Calculated properties

| Crystal | Case | Method | Remark | Result |
|---|---|---|---|---|
| elementary step HCOOH(ad) → HCOO(ad) + H(ad) on acac-modified Ir(111) (ligand density 1.9 nm⁻²) | 1.61 nm² cell, acac: acetylacetonate | harmonic transition-state theory on r2SCAN+rVV10//rev-vdW-DF2 | the same calculation in rev-vdW-DF2 missed its lab check on clean surfaces' barriers | log10 of the forward rate constant in s⁻¹ at 200 °C 9.7; log10 of the forward rate constant in s⁻¹ at 300 °C 10.3; log10 of the forward rate constant in s⁻¹ at 400 °C 10.7; log10 of the reverse rate constant in s⁻¹ at 300 °C, per site at unit coverages 3.2 |
| reaction chd* → cyclo[CH2CHCHCHCHCH]* + H* on Rh(111) precovered with 2.5 Me-amd per nm² | 1.57 nm² cell, Me-amd: N,N'-dimethylacetamidinate, chd: 1,3-cyclohexadiene | harmonic transition-state theory on rev-vdW-DF2 | this method missed its lab check on clean surfaces' barriers; may be too fast, as any rise to the separated fragments isn't counted | log10 of the forward rate constant in s⁻¹ at 200 °C 10.5; log10 of the forward rate constant in s⁻¹ at 300 °C 11.0; log10 of the forward rate constant in s⁻¹ at 400 °C 11.3 |
| the reaction MoF6* → MoF5* + F* on Mo(321) precovered with 16.2 B per nm² | 1.11 nm² cell | harmonic transition-state theory on RPBE//rev-vdW-DF2 | the surface itself rearranges; the search may have missed a lower arrangement of the layer; DFT didn't follow the whole path; may be too fast, as any rise to the separated fragments isn't counted | log10 of the forward rate constant in s⁻¹ at 200 °C -1.6; log10 of the forward rate constant in s⁻¹ at 300 °C 0.7; log10 of the forward rate constant in s⁻¹ at 400 °C 2.4; log10 of the reactive sticking probability at 300 °C -5.8 |
| surface reaction H2O_ads → OH_ads + H_ads on Ru(0001) with 5.9 × 10¹⁴ cm⁻² of preadsorbed C2H5 | A = 1.02 nm² | harmonic transition-state theory on rev-vdW-DF2 | this method missed its lab check on clean surfaces' barriers | log10 of the forward rate constant in s⁻¹ at 200 °C 5.7; log10 of the forward rate constant in s⁻¹ at 300 °C 6.5; log10 of the forward rate constant in s⁻¹ at 400 °C 7.2; log10 of the reverse rate constant in s⁻¹ at 300 °C, per site at unit coverages 4.7; base-10 logarithm of the reaction probability per incident gas molecule at 300 °C, if not blocked by the layer -5.8 |